DFT results

With HSE06, we obtain for cubic Cs2YbCdF6 (cesium ytterbium cadmium fluoride) (Fm-3m) a computed min. direct gap of 0.76 eV.

With HSE06, we obtain for PdS2 (P21/c) a computed min. direct gap of 1.93 eV.